Calculations on a neutral Sc vacancy in ScRu2Ga2 (space group P4/mbm) (30-atom cell) with PBEsol yield a mean density of states in a window of roughly ±0.4 eV centred on E_F of 0.500 states/eV per atom. With HISS, we obtain for a neutral platinum vacancy defect (Vac_Pt) (next to 2 S, 2 Se and 2 Te) in Pt5S4Se3Te3 (space group P1, No. 1) (30-atom supercell) (remark: doubtful: the cell, or its vacuum, may be too small for this result) a mean density of states in a window of roughly ±0.4 eV centred on E_F of 0.110 states/eV per atom. With PBEsol, we obtain for a neutral platinum-on-aluminum antisite (Pt_Al) in Pt2CuAl (space group P4/mmm, No. 123) (32-atom supercell) a mean density of states in a window of roughly ±0.4 eV centred on E_F of 0.334 states/eV per atom. Calculations on substitutional titanium on the hafnium site (Ti_Hf) in HfZr2MoN4 (space group P3m1, No. 156) (1 of 4 replaced) with r2SCAN yield a mean density of states in a window of roughly ±0.4 eV centred on E_F of 0.501 states/eV per atom. Calculations on a neutral Ni vacancy (12-fold site) in Ni6In2N (space group P4/mmm) (36-atom cell) with r2SCAN yield a mean density of states in a window of roughly ±0.4 eV centred on E_F of 0.692 states/eV per atom. Calculations on Fe7InC2 (space group Fm-3m) with HSE06 yield a mean density of states in a window of roughly ±0.4 eV centred on E_F of 0.363 states/eV per atom, a spin polarization near E_F of -49.24 % and a highest spin magnetic moment among all atomic sites of 3.252 μB. Calculations on substitutional silver on the platinum site (Ag_Pt) in Cr3Si-type Mo3Pt (1 of 8 replaced) with HLE17 yield a mean density of states in a window of roughly ±0.4 eV centred on E_F of 1.029 states/eV per atom. With r2SCAN+D3(BJ)-ATM, we obtain for substitutional antimony on the tellurium site (Sb_Te) in 1T-SiTe2 (1 of 36 replaced) (remark: doubtful) a mean density of states in a window of roughly ±0.4 eV centred on E_F of 0.361 states/eV per atom.